crystal & space group & theory & remark & result \\
\hline
Pa2Fe3Co & Cm & DFT-r2SCAN & the magnetic order is undecided & max. atomic moment 2.62 μB; μ$_{0M}$ 0.00 T; absolute value of the spin polarization at E$_{F}$ 0.00 %; E(lowest non-FM order) − E(FM) -4 meV per magnetic atom \\
N4 Tb5 Y1 & P$\bar{3}$m1, No. 164 & DFT-PBEsol & 4f moments left out; the magnetic order is undecided & max. atomic moment 0.35 μB; μ$_{0M}$ 0.00 T; absolute value of the spin polarization at E$_{F}$ 0.00 %; E(lowest non-FM order) − E(FM) -1 meV per magnetic atom \\
Sc2Al4C5 & R-3m & DFT-r2SCAN & the magnetic order is undecided & max. atomic moment 0.20 μB; μ$_{0M}$ 0.04 T; absolute value of the spin polarization at E$_{F}$ 0.00 %; E(lowest non-FM order) − E(FM) 2 meV per magnetic atom \\
Hf1 N3 V1 & P6$_{3}$/mmc, No. 194 & DFT-r2SCAN & - & max. atomic moment 0.08 μB; μ$_{0M}$ 0.02 T; absolute value of the spin polarization at E$_{F}$ 25 % \\
O3 Ti1 V1 & R$\bar{3}$, No. 148 & r2SCANh & - & max. atomic moment 2.03 μB; μ$_{0M}$ 0.00 T; E(lowest non-FM order) − E(FM) -242 meV per magnetic atom \\
Hf1 La4 Ni2 O12 Ti1 & P$\bar{1}$, No. 2 & r2SCAN+U & - & max. atomic moment 1.66 μB; μ$_{0M}$ 0.00 T; E(lowest non-FM order) − E(FM) -66 meV per magnetic atom \\
Al1 F2 O6 V3 & Pmm2, No. 25 & r2SCAN+U & the magnetic order is undecided & max. atomic moment 1.43 μB; μ$_{0M}$ 0.39 T; E(lowest non-FM order) − E(FM) 1 meV per magnetic atom \\
Co3 P1 & Cmcm, No. 63 & DFT-r2SCAN & - & max. atomic moment 1.71 μB; μ$_{0M}$ 0.73 T; absolute value of the spin polarization at E$_{F}$ 24 %; E(lowest non-FM order) − E(FM) 20 meV per magnetic atom \\
Mo1 P1 Ru1 & Pnma, No. 62 & DFT-r2SCAN & - & max. atomic moment 0.49 μB; μ$_{0M}$ 0.00 T; absolute value of the spin polarization at E$_{F}$ 0.00 %; E(lowest non-FM order) − E(FM) -8 meV per magnetic atom \\
S2 V1 & P6$_{3}$/mmc, No. 194 & HSE06+D3 & - & max. atomic moment 0.95 μB; μ$_{0M}$ 0.00 T; E(lowest non-FM order) − E(FM) -2 meV per magnetic atom \\
La3 Tl1 & Pm$\bar{3}$m, No. 221 & r2SCAN+rVV10 & the magnetic order is undecided & max. atomic moment 0.20 μB; μ$_{0M}$ 0.08 T; absolute value of the spin polarization at E$_{F}$ 17 %; E(lowest non-FM order) − E(FM) 3 meV per magnetic atom \\
Cr1 Li1 O6 Te2 & P3, No. 143 & r2SCANh & - & max. atomic moment 2.42 μB; μ$_{0M}$ 0.00 T; E(lowest non-FM order) − E(FM) -3 meV per magnetic atom \\